r2SCAN meta-GGA run on K₂SiN₂(130) surface (Ibam) finished: surface energy per unit area = 0.4 J m-2
r2SCAN meta-GGA run on Sn₃Cu₈GeS₁₂(010) surface (P1) finished: surface energy per unit area = 0.4 J m-2
r2SCAN+rVV10 run on AgRhY₄(100) surface (F4̄3m) finished: surface energy per unit area = 1.3 J m-2
r2SCAN meta-GGA run on SnAlFe₆(113) surface (P4/mmm) finished: surface energy per unit area = 1.8 J m-2
r2SCAN meta-GGA run on Zn₄MoHf(211) surface (F4̄3m) finished: surface energy per unit area = 2.0 J m-2
r2SCAN+rVV10 run on SnAg₂Te₂Se(100) surface (Cmc2₁) finished: surface energy per unit area = 0.2 J m-2
r2SCAN meta-GGA run on ZrHf₃N(100) surface (Cm) finished: surface energy per unit area = 2.2 J m-2
r2SCAN meta-GGA run on CaBi2S2F4 (I4/mmm), (001) surface finished: surface energy per unit area = 0.5 J m-2
r2SCAN meta-GGA run on MoTa₁₅Ag₁₆O₄₈(110) surface (P1) finished: surface energy per unit area = 1.2 J m-2
r2SCAN meta-GGA run on MoCa₃O₆(112̄) surface (P2₁/c) finished: surface energy per unit area = 1.0 J m-2
r2SCAN+rVV10 run on AgCd8Sb15 (C2), (001) surface finished: surface energy per unit area = 0.6 J m-2
r2SCAN meta-GGA run on LaBN₂(12̄0) surface (P1̄) finished: surface energy per unit area = 1.2 J m-2